Relaxed structures from a DFT study of Cu on Mg's site in MgZnO2 (Pmc21)

They can include metastable forms and reference structures, such as a clean host or a free molecule. Learned potentials proposed many of the starting structures, and made any amorphous part.

A periodic cell (CuMg39O80Zn40, atomic moments summing to 1 μB), relaxed in r2SCAN with forces of up to 0.11 eV/Å left:
160
Lattice="13.0582 0 0 6.5291 5.614 -10.3053 6.5291 11.228 5.1527" pbc="T T T"
Mg 6.532 4.666 -7.742
Mg 9.795 4.657 -7.728
Mg 13.059 4.658 -7.727
Mg 16.324 4.657 -7.729
Zn 8.154 7.479 -7.743
Zn 11.422 7.485 -7.734
Zn 14.689 7.485 -7.734
Zn 17.964 7.478 -7.744
Mg 9.791 10.267 -7.731
Mg 13.058 10.269 -7.727
Mg 16.324 10.268 -7.73
Mg 19.588 10.269 -7.732
O 6.527 6.532 -7.123
O 9.791 6.531 -7.129
O 13.057 6.533 -7.13
O 16.326 6.533 -7.135
O 11.425 9.366 -7.137
O 14.692 9.365 -7.138
O 17.957 9.359 -7.143
O 21.218 9.361 -7.14
O 13.057 12.143 -7.123
O 16.324 12.14 -7.123
O 19.585 12.14 -7.126
O 22.847 12.14 -7.123
Zn 8.16 3.75 -5.157
Zn 11.426 3.748 -5.15
Zn 4.902 3.75 -5.158
Mg 6.529 6.567 -5.153
Mg 9.791 6.571 -5.157
Mg 13.058 6.569 -5.157
Mg 16.325 6.57 -5.16
Mg 19.588 12.18 -5.154
Zn 14.691 3.746 -5.148
Zn 8.158 9.355 -5.148
Zn 11.421 9.359 -5.145
Zn 14.688 9.358 -5.145
Zn 17.954 9.354 -5.149
Mg 13.059 12.184 -5.149
Mg 16.327 12.176 -5.15
Mg 22.85 12.177 -5.149
Zn 14.7 14.965 -5.144
Zn 17.955 14.966 -5.147
Zn 21.215 14.966 -5.147
Zn 24.478 14.967 -5.145
O 9.793 4.697 -4.551
O 16.324 4.696 -4.553
O 8.16 7.473 -4.564
O 11.425 7.473 -4.568
O 14.691 7.472 -4.57
O 17.956 7.473 -4.564
O 11.422 13.08 -4.56
O 14.697 13.077 -4.56
O 17.959 13.084 -4.56
O 21.218 13.084 -4.559
O 13.062 15.888 -4.56
O 6.531 4.697 -4.545
O 13.058 4.696 -4.549
O 9.788 10.306 -4.543
O 13.056 10.309 -4.547
O 16.325 10.305 -4.545
O 19.585 10.308 -4.548
O 16.328 15.918 -4.547
O 19.586 15.92 -4.546
O 22.846 15.918 -4.549
Zn 4.903 1.87 -2.57
Zn 8.16 1.871 -2.572
Zn 11.401 1.887 -2.559
Zn 14.707 1.88 -2.553
Mg 6.529 4.66 -2.573
Mg 9.787 4.669 -2.578
Mg 13.057 4.667 -2.578
Mg 16.326 4.665 -2.578
Zn 8.153 7.491 -2.575
Zn 11.42 7.49 -2.58
Zn 14.686 7.488 -2.581
Zn 17.952 7.489 -2.576
Mg 9.792 10.273 -2.569
Mg 13.059 10.273 -2.575
Mg 16.325 10.272 -2.572
Mg 19.587 10.271 -2.577
Zn 11.433 13.096 -2.569
Zn 14.697 13.096 -2.569
Zn 17.962 13.094 -2.568
Zn 21.226 13.095 -2.568
O 4.896 3.753 -1.989
O 8.162 3.753 -1.989
O 11.422 3.765 -1.993
O 14.69 3.761 -1.994
O 6.525 6.534 -1.972
O 9.788 6.54 -1.974
O 13.054 6.538 -1.976
O 16.319 6.537 -1.976
O 8.158 9.371 -1.976
O 11.426 9.369 -1.985
O 14.692 9.368 -1.987
O 17.958 9.37 -1.978
O 9.798 12.146 -1.963
O 13.064 12.144 -1.968
O 16.33 12.144 -1.966
O 19.593 12.142 -1.968
O 11.43 14.983 -1.993
O 14.69 14.982 -1.992
O 17.957 14.978 -1.985
O 21.221 14.978 -1.984
Mg 3.265 0.944 -0.001
Mg 9.791 0.942 -0.005
Mg 6.529 0.951 0.001
Cu 13.044 0.96 -0.036
Zn 4.898 3.746 0.003
Zn 8.168 3.746 0.003
Zn 14.691 3.749 -0.001
Zn 11.431 3.758 -0.001
Mg 6.53 6.567 0.001
Mg 9.793 6.576 -0.001
Mg 13.06 6.575 -0.003
Mg 16.325 6.574 -0.002
Zn 8.158 9.362 0.016
Zn 11.43 9.361 0.005
Zn 14.696 9.361 0.003
Zn 17.965 9.361 0.013
Mg 9.793 12.185 0.009
Mg 13.06 12.186 0.003
Mg 16.326 12.185 0.006
Mg 19.587 12.185 0
O 1.66 1.877 0.58
O 4.898 1.859 0.581
O 8.162 1.858 0.581
O 11.398 1.881 0.571
O 3.269 4.704 0.601
O 6.533 4.694 0.605
O 9.794 4.705 0.603
O 13.061 4.704 0.601
O 8.159 7.477 0.591
O 11.427 7.478 0.587
O 14.692 7.478 0.587
O 17.959 7.477 0.59
O 9.796 10.311 0.606
O 13.063 10.312 0.606
O 16.329 10.311 0.605
O 19.589 10.325 0.64
O 11.427 13.094 0.591
O 14.693 13.094 0.59
O 17.961 13.09 0.605
O 21.213 13.088 0.61
Zn 4.893 7.475 2.58
Zn 8.162 7.476 2.581
Zn 11.425 7.479 2.577
Zn 14.688 7.478 2.577
Mg 6.528 10.261 2.617
Mg 9.796 10.264 2.577
Mg 13.058 10.267 2.578
Mg 16.319 10.262 2.575
O 8.167 9.36 3.169
O 11.427 9.361 3.167
O 14.688 9.361 3.167
O 17.947 9.359 3.168
O 9.797 12.138 3.178
O 13.06 12.14 3.18
O 16.319 12.136 3.176
O 19.579 12.164 3.208

A periodic cell (CuMg39O80Zn40, charge -1), relaxed in r2SCAN:
160
Lattice="13.0582 0 0 6.5291 5.614 -10.3053 6.5291 11.228 5.1527" pbc="T T T"
Zn 8.123 7.469 -7.763
Mg 6.539 4.682 -7.731
Mg 9.793 4.666 -7.722
Mg 13.062 4.664 -7.72
Mg 16.33 4.669 -7.72
Zn 11.407 7.478 -7.735
Zn 14.699 7.483 -7.736
Zn 17.987 7.482 -7.738
Mg 9.774 10.258 -7.733
Mg 13.053 10.263 -7.726
Mg 16.333 10.264 -7.732
Mg 19.588 10.273 -7.729
O 6.524 6.53 -7.057
O 9.785 6.533 -7.113
O 13.056 6.541 -7.13
O 16.327 6.54 -7.117
O 11.416 9.365 -7.139
O 14.693 9.368 -7.14
O 17.962 9.376 -7.118
O 21.207 9.364 -7.119
O 13.058 12.136 -7.125
O 16.334 12.137 -7.118
O 19.588 12.147 -7.11
O 22.84 12.134 -7.12
Mg 9.785 6.584 -5.151
Mg 13.055 6.58 -5.159
Zn 14.742 14.946 -5.168
Zn 24.482 14.991 -5.157
Zn 14.694 3.748 -5.135
Zn 4.901 3.757 -5.143
Zn 8.161 3.755 -5.14
Zn 11.422 3.754 -5.14
Mg 6.529 6.573 -5.107
Mg 16.325 6.58 -5.149
Zn 8.151 9.361 -5.141
Zn 11.416 9.366 -5.149
Zn 14.688 9.365 -5.149
Zn 17.96 9.359 -5.139
Mg 13.059 12.195 -5.149
Mg 16.34 12.167 -5.145
Mg 19.591 12.18 -5.138
Mg 22.848 12.182 -5.147
Zn 17.962 14.968 -5.137
Zn 21.219 14.969 -5.136
O 13.059 4.713 -4.554
O 11.424 7.484 -4.563
O 14.687 7.482 -4.564
O 11.416 13.081 -4.565
O 14.713 13.055 -4.56
O 6.531 4.697 -4.519
O 9.789 4.715 -4.542
O 16.328 4.711 -4.541
O 8.162 7.486 -4.536
O 17.95 7.482 -4.539
O 9.788 10.312 -4.535
O 13.053 10.315 -4.548
O 16.323 10.301 -4.533
O 19.585 10.318 -4.514
O 17.963 13.082 -4.546
O 21.218 13.085 -4.545
O 13.109 15.746 -4.519
O 16.344 15.917 -4.541
O 19.59 15.925 -4.541
O 22.84 15.921 -4.538
Zn 4.891 1.87 -2.559
Zn 8.158 1.872 -2.563
Mg 6.524 4.658 -2.552
Mg 9.786 4.672 -2.573
Mg 13.059 4.667 -2.581
Mg 16.318 4.663 -2.566
Zn 8.157 7.497 -2.555
Zn 11.421 7.494 -2.576
Zn 14.686 7.493 -2.576
Zn 17.948 7.491 -2.555
Mg 9.793 10.287 -2.564
Mg 13.058 10.287 -2.577
Mg 16.323 10.28 -2.563
Zn 11.434 13.117 -2.579
Zn 14.698 13.112 -2.573
Zn 11.436 1.874 -2.536
Zn 14.664 1.865 -2.523
Mg 19.586 10.286 -2.54
Zn 17.965 13.1 -2.548
Zn 21.221 13.102 -2.547
O 4.891 3.756 -1.979
O 8.161 3.758 -1.98
O 11.42 3.782 -2.004
O 14.687 3.772 -1.994
O 6.525 6.535 -1.959
O 9.793 6.546 -1.964
O 13.054 6.546 -1.973
O 16.312 6.54 -1.964
O 8.165 9.378 -1.97
O 11.428 9.378 -1.986
O 14.686 9.377 -1.985
O 17.951 9.373 -1.97
O 16.324 12.149 -1.96
O 9.805 12.156 -1.961
O 13.062 12.155 -1.968
O 11.433 14.993 -1.976
O 14.696 14.986 -1.97
O 17.957 14.989 -1.983
O 21.225 14.991 -1.979
O 19.592 12.153 -1.926
Mg 3.215 0.951 0.002
Mg 6.517 0.955 0.006
Mg 9.805 0.954 -0.003
Zn 4.871 3.739 0.013
Zn 8.172 3.744 0.011
Zn 14.656 3.697 0.002
Zn 11.445 3.796 -0.018
Mg 6.526 6.562 0.013
Mg 9.793 6.585 0.006
Mg 13.062 6.588 -0.001
Mg 16.313 6.564 0.009
Zn 8.161 9.367 0.023
Zn 11.43 9.371 0.004
Zn 14.696 9.37 0.007
Zn 17.957 9.359 0.023
Mg 9.795 12.2 0.015
Mg 13.058 12.195 0.005
Mg 16.323 12.197 0.015
Cu 12.758 0.758 0.143
Mg 19.587 12.192 0.07
O 1.638 1.874 0.608
O 4.88 1.851 0.584
O 8.151 1.856 0.583
O 11.316 1.985 0.618
O 3.249 4.7 0.604
O 6.521 4.687 0.607
O 9.782 4.727 0.606
O 13.065 4.736 0.61
O 8.157 7.477 0.589
O 11.427 7.489 0.592
O 14.691 7.491 0.594
O 17.948 7.468 0.589
O 9.801 10.32 0.606
O 13.062 10.321 0.608
O 16.322 10.319 0.611
O 19.586 10.297 0.62
O 11.432 13.099 0.598
O 14.687 13.097 0.597
O 17.939 13.111 0.593
O 21.234 13.106 0.599
Zn 4.89 7.469 2.581
Zn 8.167 7.466 2.58
Zn 11.43 7.484 2.584
Zn 14.688 7.485 2.584
Mg 6.532 10.269 2.614
Mg 9.8 10.277 2.58
Mg 13.061 10.274 2.582
Mg 16.326 10.276 2.586
O 8.182 9.347 3.149
O 19.575 12.14 3.074
O 17.945 9.345 3.156
O 11.433 9.365 3.172
O 14.69 9.366 3.175
O 9.799 12.142 3.179
O 13.055 12.142 3.186
O 16.307 12.146 3.176

A periodic cell (CuMg39O80Zn40, charge -1), relaxed in r2SCAN:
160
Lattice="13.0582 0 0 6.5291 5.614 -10.3053 6.5291 11.228 5.1527" pbc="T T T"
Mg 6.53 4.702 -7.774
Zn 8.121 7.466 -7.771
Mg 9.785 4.664 -7.731
Mg 13.054 4.661 -7.725
Mg 16.326 4.667 -7.725
Zn 11.405 7.474 -7.734
Zn 14.695 7.476 -7.732
Zn 17.975 7.475 -7.67
Mg 9.774 10.254 -7.732
Mg 13.053 10.258 -7.725
Mg 16.331 10.257 -7.726
Mg 19.585 10.266 -7.723
O 6.529 6.53 -7.058
O 9.782 6.53 -7.115
O 13.051 6.536 -7.126
O 16.308 6.527 -7.091
O 11.416 9.361 -7.14
O 14.69 9.362 -7.137
O 17.959 9.381 -7.098
O 21.207 9.36 -7.118
O 13.057 12.132 -7.13
O 16.335 12.13 -7.118
O 19.587 12.141 -7.109
O 22.837 12.13 -7.123
Zn 4.909 3.759 -5.153
Zn 8.155 3.758 -5.153
Zn 14.7 3.76 -5.151
Mg 9.784 6.579 -5.152
Mg 13.052 6.576 -5.156
Mg 13.056 12.195 -5.154
Zn 14.672 14.993 -5.155
Zn 24.499 15.002 -5.158
Zn 11.419 3.751 -5.142
Mg 6.532 6.569 -5.108
Mg 16.319 6.575 -5.13
Zn 8.15 9.358 -5.14
Zn 11.416 9.364 -5.15
Zn 14.686 9.364 -5.146
Zn 17.955 9.364 -5.123
Mg 16.327 12.18 -5.144
Mg 19.587 12.177 -5.136
Mg 22.845 12.183 -5.148
Zn 17.95 14.968 -5.14
Zn 21.216 14.967 -5.138
O 13.058 4.706 -4.551
O 11.421 7.482 -4.562
O 14.681 7.482 -4.556
O 11.415 13.084 -4.575
O 14.699 13.078 -4.568
O 13.057 15.868 -4.559
O 6.532 4.697 -4.512
O 9.787 4.709 -4.54
O 16.333 4.706 -4.535
O 8.164 7.483 -4.533
O 17.951 7.48 -4.538
O 9.788 10.311 -4.54
O 13.052 10.315 -4.549
O 16.315 10.31 -4.53
O 19.586 10.316 -4.506
O 17.959 13.082 -4.545
O 21.214 13.082 -4.546
O 16.33 15.914 -4.549
O 19.584 15.921 -4.545
O 22.837 15.917 -4.544
Zn 4.906 1.873 -2.566
Zn 8.163 1.873 -2.566
Zn 14.734 1.894 -2.571
Mg 9.788 4.666 -2.569
Mg 13.057 4.663 -2.576
Mg 16.329 4.67 -2.564
Zn 8.161 7.493 -2.553
Zn 11.42 7.492 -2.575
Zn 14.682 7.495 -2.57
Zn 17.952 7.492 -2.553
Mg 9.796 10.285 -2.571
Mg 13.056 10.288 -2.578
Mg 16.318 10.286 -2.561
Zn 11.436 13.125 -2.59
Zn 14.689 13.121 -2.583
Zn 11.441 1.87 -2.537
Mg 6.53 4.658 -2.548
Mg 19.588 10.286 -2.532
Zn 17.964 13.099 -2.548
Zn 21.22 13.099 -2.548
O 4.896 3.756 -1.975
O 8.163 3.755 -1.974
O 11.42 3.772 -1.991
O 14.696 3.778 -2
O 6.527 6.536 -1.955
O 9.795 6.539 -1.961
O 13.052 6.541 -1.971
O 16.314 6.545 -1.964
O 8.171 9.375 -1.974
O 11.428 9.375 -1.985
O 14.683 9.378 -1.982
O 17.946 9.375 -1.974
O 9.81 12.155 -1.973
O 13.06 12.156 -1.972
O 16.316 12.156 -1.962
O 11.434 14.999 -1.982
O 14.679 14.996 -1.982
O 17.95 14.988 -1.983
O 21.219 14.991 -1.989
O 19.591 12.154 -1.92
Cu 12.791 1.103 -0.268
Mg 3.22 0.948 0.001
Mg 9.807 0.947 0.004
Mg 6.519 0.952 0.004
Zn 4.875 3.737 0.017
Zn 8.174 3.738 0.017
Zn 11.446 3.741 0.005
Zn 14.656 3.712 0.001
Mg 6.528 6.561 0.017
Mg 9.798 6.569 0.01
Mg 13.057 6.58 0.001
Mg 16.313 6.565 0.009
Zn 8.174 9.357 0.016
Zn 11.432 9.365 0.006
Zn 14.693 9.367 0.01
Zn 17.95 9.355 0.018
Mg 9.811 12.195 -0.001
Mg 13.064 12.194 0
Mg 16.324 12.198 0.012
Mg 19.596 12.187 0.078
O 4.885 1.849 0.584
O 1.649 1.886 0.598
O 8.153 1.851 0.587
O 3.251 4.703 0.603
O 6.525 4.685 0.608
O 9.792 4.708 0.61
O 13.055 4.727 0.614
O 8.164 7.468 0.59
O 11.426 7.485 0.593
O 14.687 7.486 0.591
O 17.949 7.466 0.587
O 9.804 10.32 0.606
O 13.061 10.321 0.607
O 16.32 10.32 0.609
O 19.59 10.28 0.598
O 11.439 13.1 0.593
O 14.69 13.1 0.594
O 17.944 13.106 0.597
O 21.253 13.111 0.568
O 11.312 1.935 0.705
Zn 4.886 7.463 2.58
Zn 8.172 7.46 2.583
Zn 11.43 7.478 2.585
Zn 14.683 7.48 2.583
Mg 6.539 10.226 2.586
Mg 9.8 10.271 2.583
Mg 13.06 10.272 2.581
Mg 16.322 10.272 2.585
O 19.645 12.118 2.951
O 8.185 9.336 3.15
O 17.942 9.342 3.145
O 11.434 9.359 3.169
O 14.688 9.362 3.171
O 9.818 12.14 3.176
O 13.064 12.141 3.184
O 16.315 12.145 3.178

A periodic cell (CuMg15O32Zn16, charge +1, net moment 2 μB), relaxed in HSE06 with forces of up to 0.15 eV/Å left:
64
Lattice="-6.5291 5.614 5.1527 -6.5291 5.614 -5.1527 -6.5291 -5.614 5.1527" pbc="T T T"
Mg -9.785 4.663 -2.573
Mg -6.511 4.661 -2.575
O -8.143 3.76 -2.004
O -4.891 3.755 -1.991
O -9.777 6.54 -1.982
Mg -9.796 0.923 -0.013
Mg -6.534 0.965 0.002
Mg -3.277 0.956 -0.013
Zn -8.153 3.747 -0.008
Zn -11.455 3.762 -0.015
Zn -4.899 3.757 0.001
Mg -13.051 6.58 -0.002
Mg -9.786 6.55 0.003
Zn -11.352 9.328 -0.024
O -11.524 1.799 0.553
O -8.187 1.866 0.581
O -4.892 1.874 0.584
O -13.055 4.707 0.61
O -9.812 4.662 0.591
O -6.532 4.707 0.633
O -11.412 7.473 0.589
O -12.991 10.345 0.554
Mg -9.79 -0.944 2.579
Mg -6.522 -0.94 2.563
Zn -14.688 1.879 2.594
Zn -11.443 1.861 2.61
Zn -8.16 1.869 2.569
Zn -4.892 1.864 2.57
Mg -6.517 4.635 2.603
Mg -13.053 4.67 2.586
Mg -9.792 4.654 2.568
Zn -14.683 7.484 2.58
Zn -11.427 7.484 2.579
O -4.896 -1.862 3.164
O -8.152 -1.85 3.157
O -13.067 0.915 3.171
O -9.807 0.936 3.17
O -6.528 0.928 3.175
O -14.683 3.747 3.161
O -11.422 3.736 3.154
O -4.877 3.748 3.157
O -8.157 3.754 3.166
O -16.324 6.534 3.177
O -13.056 6.54 3.182
O -9.789 6.527 3.175
Zn -8.155 -1.804 5.131
Mg -13.057 0.948 5.145
Zn -8.173 3.746 5.136
Cu -6.586 -4.685 5.194
Mg -9.792 0.97 5.155
Zn -14.668 3.739 5.155
Zn -11.418 3.753 5.152
O -8.124 -3.716 5.698
O -9.792 -0.906 5.745
O -8.152 1.886 5.738
O -13.044 4.699 5.745
O -14.678 1.85 5.764
O -11.438 1.864 5.761
O -16.299 4.686 5.76
O -9.775 4.705 5.755
Mg -9.781 -0.952 7.717
Zn -14.727 1.898 7.736
Zn -11.395 1.887 7.735
O -13.064 0.927 8.456

A periodic cell (CuMg15O32Zn16, net moment 1 μB), relaxed in HSE06:
64
Lattice="-6.5291 5.614 5.1527 -6.5291 5.614 -5.1527 -6.5291 -5.614 5.1527" pbc="T T T"
Mg -9.787 4.66 -2.575
Mg -6.525 4.661 -2.591
O -8.154 3.758 -1.985
O -4.898 3.757 -1.985
O -9.783 6.534 -1.978
Mg -9.793 0.952 -0.006
Mg -6.526 0.962 -0.002
Mg -3.26 0.953 -0.008
Zn -11.428 3.748 -0.001
Zn -8.155 3.746 0.005
Zn -4.897 3.747 0.006
Mg -9.786 6.574 -0.003
Zn -11.407 9.356 -0.003
O -11.4 1.876 0.59
O -8.16 1.86 0.587
O -4.892 1.861 0.586
O -13.053 4.708 0.6
O -9.788 4.702 0.595
O -6.527 4.704 0.622
O -11.417 7.473 0.59
O -13.049 10.278 0.59
Mg -9.794 -0.952 2.579
Mg -6.525 -0.951 2.57
Zn -14.68 1.871 2.568
Zn -11.43 1.87 2.571
Zn -8.162 1.869 2.575
Zn -4.889 1.87 2.573
Mg -13.054 4.659 2.573
Mg -9.794 4.657 2.568
Mg -6.526 4.656 2.599
Zn -14.686 7.489 2.578
Zn -11.427 7.489 2.577
O -8.158 -1.85 3.161
O -4.894 -1.852 3.164
O -13.057 0.914 3.181
O -9.796 0.92 3.178
O -6.524 0.921 3.176
O -14.684 3.752 3.164
O -11.424 3.753 3.166
O -8.164 3.753 3.162
O -4.889 3.752 3.162
O -16.318 6.529 3.173
O -13.056 6.532 3.177
O -9.795 6.529 3.173
Cu -6.539 -4.654 5.108
Zn -8.154 -1.854 5.148
Mg -13.055 0.957 5.154
Mg -9.796 0.963 5.153
Mg -6.527 0.967 5.151
Zn -14.682 3.742 5.154
Zn -11.424 3.742 5.155
Zn -8.167 3.744 5.15
O -8.176 -3.732 5.729
O -8.163 1.861 5.744
O -13.054 4.703 5.749
O -9.793 -0.909 5.75
O -14.683 1.861 5.753
O -11.429 1.861 5.757
O -16.311 4.697 5.757
O -9.793 4.698 5.756
Mg -9.788 -0.959 7.722
Zn -14.705 1.884 7.738
Zn -11.413 1.882 7.743
O -13.062 0.931 8.368

A periodic cell (CuMg15O32Zn16, charge -1), relaxed in HSE06 with forces of up to 0.17 eV/Å left:
64
Lattice="-6.5291 5.614 5.1527 -6.5291 5.614 -5.1527 -6.5291 -5.614 5.1527" pbc="T T T"
Mg -9.781 4.664 -2.58
Mg -6.526 4.682 -2.569
O -8.159 3.759 -1.976
O -4.892 3.761 -1.976
O -9.783 6.531 -1.977
Cu -13.07 0.811 0.032
Mg -9.823 0.96 -0.006
Mg -6.527 0.958 -0.013
Mg -3.228 0.961 -0.006
Zn -11.439 3.745 -0.001
Zn -8.166 3.735 0.01
Zn -4.886 3.735 0.01
Mg -9.777 6.575 -0.01
Zn -11.407 9.358 -0.008
O -8.16 1.845 0.578
O -4.893 1.843 0.577
O -11.354 1.931 0.626
O -13.054 4.738 0.592
O -9.784 4.713 0.596
O -6.526 4.662 0.609
O -11.406 7.46 0.582
O -13.053 10.134 0.651
Mg -6.526 -0.951 2.574
Mg -9.797 -0.949 2.572
Zn -14.651 1.869 2.566
Zn -11.459 1.869 2.563
Zn -8.175 1.865 2.563
Zn -4.876 1.866 2.561
Mg -13.056 4.671 2.56
Mg -9.794 4.662 2.565
Mg -6.526 4.659 2.6
Zn -14.688 7.499 2.567
Zn -11.421 7.5 2.566
O -8.164 -1.834 3.16
O -4.888 -1.833 3.159
O -9.799 0.917 3.175
O -6.525 0.929 3.164
O -8.171 3.743 3.154
O -4.88 3.745 3.153
O -14.679 3.771 3.168
O -11.431 3.772 3.167
O -16.308 6.535 3.172
O -13.054 6.542 3.168
O -9.803 6.534 3.172
O -13.054 0.919 3.261
Mg -9.802 0.964 5.143
Mg -6.526 0.986 5.141
Zn -11.425 3.749 5.149
Zn -8.172 3.747 5.146
Zn -8.143 -1.865 5.152
Mg -13.056 0.955 5.243
Zn -14.684 3.75 5.151
O -9.799 -0.899 5.748
O -8.173 1.848 5.735
O -14.704 1.884 5.744
O -11.406 1.884 5.743
O -8.231 -3.678 5.781
O -16.313 4.702 5.754
O -13.054 4.708 5.754
O -9.797 4.702 5.754
Mg -9.785 -0.951 7.717
Zn -14.687 1.882 7.758
Zn -11.424 1.883 7.758
O -13.055 0.93 8.144

A periodic cell (CuMg15O32Zn16, charge +3), relaxed in HSE06 with forces of up to 0.39 eV/Å left:
64
Lattice="-6.5291 5.614 5.1527 -6.5291 5.614 -5.1527 -6.5291 -5.614 5.1527" pbc="T T T"
Mg -9.778 4.651 -2.559
O -8.185 3.718 -1.959
O -4.872 3.718 -1.959
Mg -6.529 4.648 -1.878
O -9.818 6.5 -1.914
Zn -11.134 9.173 -0.155
Mg -9.771 0.893 -0.011
Mg -6.529 0.929 0.004
Mg -3.287 0.893 -0.011
Zn -8.262 3.649 0.038
Zn -4.796 3.648 0.038
Zn -11.403 3.819 -0.016
Mg -13.058 6.534 0.031
Mg -9.791 6.519 0.049
O -6.529 4.688 0.389
Cu -13.059 1.572 0.527
O -8.167 1.808 0.609
O -4.891 1.808 0.609
O -13.058 4.635 0.643
O -9.797 4.672 0.639
O -11.432 7.465 0.602
O -11.337 1.88 0.668
Mg -6.529 4.513 2.409
Mg -9.809 -0.963 2.594
Mg -6.529 -0.975 2.604
Zn -8.14 1.78 2.577
Zn -4.918 1.78 2.577
Mg -13.058 4.643 2.625
Mg -16.308 4.652 2.585
Mg -9.808 4.653 2.585
Zn -14.661 7.466 2.595
Zn -11.454 7.466 2.595
Zn -14.784 1.884 2.734
Zn -11.332 1.883 2.734
O -13.058 0.97 3.135
O -8.151 3.715 3.116
O -4.907 3.715 3.116
O -8.167 -1.881 3.185
O -4.891 -1.881 3.184
O -9.768 0.886 3.239
O -6.529 0.88 3.224
O -14.701 3.75 3.216
O -11.415 3.75 3.216
O -16.307 6.509 3.19
O -13.058 6.515 3.188
O -9.808 6.509 3.19
Zn -8.453 3.56 4.997
Zn -8.184 -1.794 5.137
Mg -9.796 0.905 5.201
Mg -13.058 1.04 5.169
Zn -14.656 3.762 5.192
Zn -11.46 3.762 5.192
O -8.251 -3.732 5.822
O -9.79 -0.942 5.791
O -14.7 1.862 5.764
O -11.416 1.862 5.765
O -8.155 1.851 5.754
O -16.342 4.667 5.777
O -13.058 4.689 5.796
O -9.774 4.667 5.776
Zn -14.84 1.92 7.713
Zn -11.275 1.92 7.713
O -13.058 0.867 8.26
O -13.061 0.322 9.56

A periodic cell (CuMg15O32Zn16, charge +3), relaxed in HSE06 with forces of up to 0.13 eV/Å left:
64
Lattice="-6.5291 5.614 5.1527 -6.5291 5.614 -5.1527 -6.5291 -5.614 5.1527" pbc="T T T"
Mg -9.769 4.67 -2.555
O -8.189 3.713 -1.967
O -4.865 3.712 -1.97
Mg -6.527 4.643 -1.867
O -9.81 6.505 -1.904
Zn -11.116 9.159 -0.157
Mg -9.779 0.916 0.007
Mg -6.528 0.93 0.007
Mg -3.279 0.914 0.008
Zn -8.282 3.641 0.023
Zn -4.778 3.641 0.019
Zn -11.405 3.796 0.019
Mg -13.056 6.536 0.033
Mg -9.788 6.517 0.046
O -6.527 4.675 0.357
Cu -13.061 1.519 0.578
O -8.156 1.808 0.611
O -4.9 1.809 0.613
O -13.058 4.651 0.636
O -9.788 4.683 0.641
O -11.426 7.46 0.612
O -11.299 1.91 0.699
Mg -6.531 4.391 2.348
Mg -6.531 -0.957 2.621
Mg -9.819 -0.939 2.594
Zn -8.157 1.766 2.576
Zn -4.901 1.766 2.578
Mg -13.057 4.639 2.613
Mg -16.308 4.65 2.583
Mg -9.805 4.653 2.582
Zn -14.653 7.461 2.6
Zn -11.462 7.46 2.6
Zn -14.784 1.903 2.716
Zn -11.332 1.903 2.716
O -13.058 0.968 3.14
O -8.164 3.698 3.118
O -4.894 3.7 3.116
O -8.173 -1.853 3.2
O -4.889 -1.853 3.199
O -6.529 0.9 3.226
O -14.699 3.769 3.231
O -11.415 3.768 3.23
O -16.317 6.509 3.197
O -13.058 6.508 3.192
O -9.798 6.511 3.2
O -9.776 0.893 3.25
Zn -8.472 3.543 4.996
Zn -8.184 -1.815 5.173
Mg -9.798 0.906 5.2
Mg -13.058 1.04 5.17
Zn -14.65 3.776 5.191
Zn -11.464 3.777 5.191
O -9.803 -0.93 5.793
O -8.159 1.845 5.764
O -14.697 1.869 5.777
O -11.418 1.869 5.778
O -16.342 4.675 5.775
O -13.058 4.694 5.814
O -9.773 4.674 5.779
O -8.294 -3.697 5.855
Zn -14.934 2.003 7.683
Zn -11.186 2.001 7.687
O -13.049 0.741 8.215
O -13.064 0.231 9.425

A periodic cell (CuMg15O32Zn16, charge +2, net moment 3 μB), relaxed in HSE06:
64
Lattice="-6.5291 5.614 5.1527 -6.5291 5.614 -5.1527 -6.5291 -5.614 5.1527" pbc="T T T"
Mg -9.795 4.661 -2.573
Mg -6.526 4.682 -2.565
O -8.149 3.766 -1.998
O -4.904 3.766 -1.998
O -9.793 6.543 -1.975
Mg -9.752 0.923 -0.021
Mg -3.299 0.922 -0.021
Cu -13.055 1.004 0.026
Mg -6.526 0.957 0.002
Zn -11.43 3.759 -0.016
Zn -8.148 3.751 -0.008
Zn -4.904 3.751 -0.009
Mg -13.056 6.576 0.002
Mg -9.801 6.574 0.013
Zn -11.375 9.364 -0.023
O -13.056 10.428 0.55
O -11.435 1.813 0.556
O -8.162 1.881 0.589
O -4.89 1.881 0.589
O -13.055 4.68 0.603
O -9.804 4.676 0.589
O -6.526 4.711 0.63
O -11.435 7.507 0.585
Mg -9.786 -0.953 2.58
Mg -6.526 -0.953 2.562
Zn -14.696 1.861 2.602
Zn -11.414 1.861 2.601
Zn -8.152 1.875 2.571
Zn -4.9 1.875 2.571
Mg -6.526 4.645 2.607
Mg -16.311 4.653 2.57
Mg -13.055 4.662 2.59
Mg -9.799 4.653 2.57
Zn -14.672 7.494 2.575
Zn -11.438 7.495 2.575
O -8.153 -1.869 3.174
O -4.899 -1.869 3.174
O -13.055 0.938 3.171
O -9.788 0.93 3.178
O -6.526 0.923 3.175
O -14.686 3.727 3.15
O -11.425 3.728 3.15
O -8.163 3.756 3.164
O -4.89 3.756 3.164
O -16.306 6.529 3.166
O -13.055 6.536 3.179
O -9.804 6.529 3.166
Zn -8.151 -1.856 5.137
Mg -13.055 0.959 5.147
Zn -14.675 3.733 5.147
Zn -11.436 3.733 5.147
Zn -8.207 3.75 5.13
Mg -9.78 0.959 5.166
O -8.145 -3.802 5.709
O -9.777 -0.939 5.742
O -8.147 1.893 5.738
O -13.056 4.69 5.742
O -14.681 1.849 5.765
O -11.429 1.849 5.764
O -16.304 4.686 5.758
O -9.808 4.685 5.758
Zn -14.74 1.891 7.729
Zn -11.37 1.891 7.729
O -13.055 0.947 8.46
